rev-vdW-DF2//r2SCAN+rVV10 predicts that the etch step *RuO + *Cl → RuOCl(g) (the Ru is an adatom, and takes Cl from the terrace) on Ru(0001) with 4.0×10¹⁴ cm⁻² Cl adsorbed on the terrace (surface unit cell of 1.01 nm²) (remark: not checked against measurements; a higher saddle may lie on the way) has an activation barrier of 0.41 eV.
RPBE + transition-state theory with r2SCAN vibrations predicts that an aluminum monovacancy (V_Al) in orthorhombic Al6Re [Cmcm] (remark: the same calculation in r2SCAN missed its lab check on diffusion in compounds) has a log10 of the defect's own diffusion coefficient in cm²/s at 300 °C (along b) of -6.4.
rev-vdW-DF2 gives CH3F on Ir(211) (remark: this method missed its lab check) an adsorption energy (negative if bound) of -0.34 eV and a formation energy (against CH4(g), HF(g) and H2(g)) of 0.78 eV.
B2GP-PLYP-D3(BJ)//ωB97X-D3(BJ) gives the gas-phase dissociative electron attachment e⁻ + P(NMe2)2 → P(NMe2) + NMe2⁻ (remark: not checked against measurements) a thermochemical threshold energy at 0 K of 2.31 eV.
LAK on r2SCAN geometries gives a Ga atom (bonded to 5 O; 3.50 Å from the defect) at an O vacancy (charge +2; the missing O was bonded to 3 Ga; nearest metals Ga at 2.3 Å, Ga at 2.3 Å, Ga at 2.6 Å, Ga at 2.8 Å and Ga at 3.5 Å) in amorphous Ga-Zn mixed oxide with a molar Ga-to-Zn ratio of 5:1 (remark: such values missed their lab check; a learned potential made the glass) a quadrupole coupling C_Q of ⁷¹Ga of -12.4 MHz.
a mean-field microkinetic model on RPBE//rev-vdW-DF2 (worse than guessing on published processes) gives thermal ALD of TiSi on Si-terminated TiSi(210) (axes b < c < a) from TiBr4, then Si3H8 (doses: 10 Pa for 2 s then 100 Pa for 10 s, with 5 s purges) (remark: this model missed its lab check; no growth of TiSi; that may be false, as this functional puts deposition too far uphill; the amount may depend on the film's assumed reach) a net Si growth per cycle (400 °C) of 0.00 atoms/nm² and a net Ti growth per cycle (400 °C) of 0.00 atoms/nm².
HSE06 ΔSCF on r2SCAN+rVV10 geometries gives an N atom (bonded to 2 C and Ta, and to Ga of the surface) of intact adsorbed Ta(NMe2)5 on bare, unpassivated amorphous InGaZnO4 (at a coverage of 0.86/nm²) (remark: its lab check passed, but had no case like this; one small patch, and a learned potential made the glass; partly dissociated, with a bond stretched by over 18%; at best metastable, as a reacted form is lower; a bond of the surface opens) a core-level N 1s binding energy (from the vacuum level of the adsorbate-free surface, calibrated to one measured line) of 404.32 eV.
r2SCAN + transition-state theory predicts that H interstitial in amorphous In-Ga-Zn-O (In:Ga:Zn = 1:3:6) (model 1 (154 atoms/cell)) (remark: a learned potential made the glass; the activation energy is too high, to judge by measurements) has a log10 of the defect's diffusivity in cm²/s (charge +1, at 100 °C) of -17.1, a log10 of the defect's diffusivity in cm²/s (charge +1, at 200 °C) of -13.7, a log10 of the defect's diffusivity in cm²/s (charge +1, at 300 °C) of -11.5 and a log10 of the defect's diffusivity in cm²/s (charge +1, at 400 °C) of -10.0.
r2SCAN+rVV10 predicts that Si in place of Hf at the 180° domain wall on (100) in polar orthorhombic (Pca21) Hf0.5Zr0.5O2 (with the tetragonal pattern reversed and the polar layers in register, cations ordered in planes that alternate along c, charge 0, defect at (0, 0, 0) of the non-polar parent's cell, one defect per 51 Å² of wall) (remark: not checked against measurements; the defect partly reverses its neighbours; the wall doesn't stay at some places; the wall slides freely from some places) has a binding energy to the wall (positive if they attract) of 0.058 eV.
HSE06 on r2SCAN geometries gives a Ga atom (bonded to 4 O at 1.83 to 1.89 Å) (the higher in coupling of 2 such) in amorphous phase of In-Ga-Zn-O with 1:2:1 cation stoichiometry (defect-free quenched configuration #2) (remark: such values missed their lab check; a learned potential made the glass) a quadrupole coupling C_Q of ⁷¹Ga of 19.8 MHz.
r2SCAN+rVV10 gives OH(ads) on bare β-phase Si3N4(0001) (associative (non-dissociative) adsorption at 0.67 nm⁻²) (remark: the surface is metastable, as it has a lower form) a deformation energy of the surface of 1.10 eV, a deformation energy of the adsorbate of 0.00 eV, an interaction energy of the deformed adsorbate and surface of -5.57 eV, a nonlocal dispersion term of the adsorption energy of -0.09 eV, a zero-point energy change on adsorption of 0.16 eV and a highest harmonic wavenumber of the adsorbate of 3465 cm-1.
DD-RSH-CAM predicts that Sc on Mg's site in MgO [Fm-3m] (remark: a further charge may be stable; this method missed its lab check) has a highest stable charge of 1 e and a lowest stable charge of 0.00 e.
B2GP-PLYP-D3(BJ)//ωB97X-D3(BJ) gives the gas-phase dissociation GaCl2(NH2) → GaCl(NH2) + Cl (remark: not checked against measurements) a bond dissociation energy at 0 K of 4.32 eV.
harmonic transition-state theory on RPBE//rev-vdW-DF2 predicts that the splitting of surface-bound SiO into adsorbed oxygen and silicon atoms on Al-terminated Al3Ta(110) has a log10 of the forward rate constant in s⁻¹ (200 °C) of 11.9, a log10 of the forward rate constant in s⁻¹ (300 °C) of 12.0, a log10 of the forward rate constant in s⁻¹ (400 °C) of 12.1, a log10 of the backward rate constant in s⁻¹ (300 °C, per site at unit coverages) of 9.3 and a log10 of the reaction probability per collision from the gas (300 °C) of 0.0.
ωB97M-V//ωB97X-D3(BJ) gives the gas-phase reaction Ru(C2H5)Cp(CO)2 + Si(OH)4 → Ru(OSi(OH)3)(C2H5)(CO)2 + CpH (second reactant: a molecular model of a silanol, in a model with no Si-H; surface modeled: silica) (remark: another of the model's groups binds in the highest saddle, which may lie too low) a Eckart tunneling factor at the highest transition state (100 °C) of 1, a Eckart tunneling factor at the highest transition state (200 °C) of 1, a Eckart tunneling factor at the highest transition state (300 °C) of 1 and a Eckart tunneling factor at the highest transition state (400 °C) of 1.
ωB97M(2)//PBE0-D3(BJ) predicts that the gas-phase reaction GaMe2(dmae) → GaMe2 + dmae (dmae: 2-dimethylaminoethoxo) (remark: not checked against measurements) has a bond dissociation enthalpy at 298 K of 472.9 kJ/mol.
RPBE//rev-vdW-DF2 gives the reaction ZrCl4* + Si* → ZrCl3* + SiCl* on Si-terminated ZrSi2(021) (axes c < a < b) (remark: this method puts whole depositions too far uphill) a reaction energy (each species adsorbed separately) of -0.59 eV.
DD-PBE0 predicts that interstitial H in amorphous In-Ga-Zn oxide (In:Ga:Zn = 2:2:1) (168-atom sample no. 6) (remark: a learned potential made the glass; not checked against measurements) has a transition level below conduction band (+1/-1, between each charge's most stable site, counting only the hydride at -1) of -0.35 eV and a transition level below conduction band (+1/-1, between each charge's most stable site) of -0.12 eV.
r2SCAN+rVV10 gives P42/nmc tetragonal ZrO2 containing 6.25% cerium on the metal sites (epitaxial constraint: polar phase (111), biaxial strain -1%, orientation of lowest energy for this phase, 1 SQS, Zr30Ce2O64) (remark: this method missed its lab check) an energy relative to the polar Pca21 film of 12.7 meV per formula unit.
transition-state theory with Eckart tunneling on PBE0-D3(BJ)//ωB97X-D3(BJ) gives the gas-phase reaction HfCp2Cl2 + cyclo[OSiH2OSiH2] → Hf(OSiH2OSiH2Cl)Cp2Cl (second reactant: a molecular model of a siloxane ring of two Si; surface modeled: silica) (remark: not checked against measurements; overstated, as the saddle lies below the reactants) a log10 of the rate constant in cm³ molecule⁻¹ s⁻¹ (100 °C, high-pressure limit) of -13.3, a log10 of the rate constant in cm³ molecule⁻¹ s⁻¹ (200 °C, high-pressure limit) of -13.8, a log10 of the rate constant in cm³ molecule⁻¹ s⁻¹ (300 °C, high-pressure limit) of -14.1 and a log10 of the rate constant in cm³ molecule⁻¹ s⁻¹ (400 °C, high-pressure limit) of -14.2.
RPBE on r2SCAN+rVV10 geometries gives one Au atom on free-standing monolayer 1H-WS2 with a vacancy of one W and all its six S neighbours (remark: the same calculation in r2SCAN+rVV10 missed its lab check; the empty opening is metastable) a binding energy (at its deepest site, against the free atom, positive if bound) of 5.21 eV and an energy relative to an adatom on the pristine sheet (at its deepest site) of -4.95 eV.
r2SCAN+rVV10//rev-vdW-DF2 gives the reaction Ti(CH3CH(CH3)O)4(NH2)* → Ti(CH3CH(CH3)OH)(CH3CH(CH3)O)3(NH)* on N/Ti-terminated TiN(100) (remark: this method puts whole depositions too far uphill) a reaction energy (each species adsorbed separately) of 1.48 eV.
r2SCAN+rVV10 predicts that the band of the bend of SiH bonded to three Si (6 modes per cell) at the reacting site before the step SiHCl3(g) → SiHCl2* + Cl* (at two bonded surface atoms (bare Si and bare Si)) on Si(110) covered with hydrogen except at the reacting site (1.3 nm² supercell) has a harmonic wavenumber of the band's lowest mode of 612 cm-1 and a harmonic wavenumber of the band's highest mode of 641 cm-1.
ωB97X-D3(BJ) predicts that gaseous Mo(CO)2 (name: dicarbonylmolybdenum) (remark: a ground state's spin is unsure) has a zero-point energy of 0.434 eV, a lowest harmonic wavenumber of 111 cm-1 and a highest harmonic wavenumber of 2061 cm-1.
rev-vdW-DF2 predicts that NO adsorbed on Si-terminated NiSi2(111) (remark: this method missed its lab check; the surface itself rearranges) has an adsorption energy (negative if bound) of -1.63 eV and a formation energy (against NH3(g), H2O(g) and H2(g)) of 2.58 eV.
HSE06 on r2SCAN+rVV10 geometries predicts that the 180° domain wall on (010) in polar orthorhombic (Pca21) Hf0.750Ti0.250O2 (with the tetragonal pattern kept and the polar layers in register, one random arrangement of 216 sites) (remark: not checked against measurements) has a wall energy of 419 mJ/m² and a mean barrier for the wall to move one step, held flat (with oxygen staying in its cation tetrahedron) of 238 mJ/m².
LDA predicts that the polar Pca2₁ phase of HfO2 with 3.12 cat.% Gd and 3.12 cat.% Ta (zero stress, one Hf30GdTaO64 special quasirandom structure (SQS)) (remark: not checked against measurements; 4f levels left out) has a theoretical band gap (counting any defect levels) of 3.71 eV.
r2SCAN-D4//ωB97X-D3(BJ) gives gaseous GaFI (name: fluoroiodogallium) (remark: not checked against measurements) a vertical ionization energy of 9.13 eV, an adiabatic ionization energy of 8.25 eV and an adiabatic electron affinity of 2.95 eV.
HSE06 (relaxed in HSE06) predicts that a peroxide center from intrinsic hole trapping (q = +2) in amorphous indium-gallium-zinc oxide with a metal atom ratio of 2:1:3 (on atoms near (within a few Å of) an O site of the highest valence state, which started with Zn bonds of 1.93, 1.95 and 2.00 Å and one In bond of 2.52 Å) (remark: a learned potential made the glass; not checked against measurements, and a related check on crystals missed; one site in one model) has an effective correlation energy U of -0.61 eV.
HSE06 predicts that a Si dangling bond (two Si and one O back bonds) near the interface of Al-doped HfO2/SiO2/Si(001) (0.5 Å from the bottom SiO2/Si(001) interface (interface 4), on the Si side) (remark: one site in one model) has a net spin moment (charge state -1) of 0.00 μB, a length of the Si atom's shortest bond, to O (charge state -1) of 1.71 Å and an intrinsic atomic orbital (IAO) charge of the Si atom (charge state -1) of 0.21 e.
HSE06 gives an O vacancy near the interface of amorphous Al2O3 on amorphous In3GaZn2O8 (1.1 Å into the amorphous In3GaZn2O8 from interface 1, at a site bonded to 1 Ga + 1 In + 1 Zn) (remark: one site in one model) a net spin moment (charge state +1) of 1 μB, a shortest distance across the vacancy, Ga-In (charge state +1) of 3.87 Å and a largest Hirshfeld spin of one atom, on In (charge state +1) of 0.45 μB.
r2SCAN predicts that the nonpolar orthorhombic Pbcn polymorph of HfO2 at an Al cation fraction of 6.25% and a compensating O-vacancy site fraction of 1.56% (zero stress, one Hf30Al2O63 special quasirandom structure (SQS)) (remark: not checked against measurements) has an energy relative to the polar Pca21 phase of 14.4 meV per formula unit.